At the r²SCAN level, the (121) surface of Na2ZnSnS4 (I-4) shows a surface energy σ of 0.49 J/m2.
According to r²SCAN, the (11$\bar{2}$3) surface plane of CdIn$_4$As$_4$S (R3m, no. 160) has a surface energy σ of 0.67 J/m2.
According to r²SCAN, the (221) surface plane of A15 Nb$_3$Ge has a surface energy σ of 2.06 J/m2.
At the r²SCAN level, the (11$\bar{1}$) surface plane of MoRh$_{16}$Pt$_7$ (Cm, no. 8) shows a surface energy σ of 2.46 J/m2.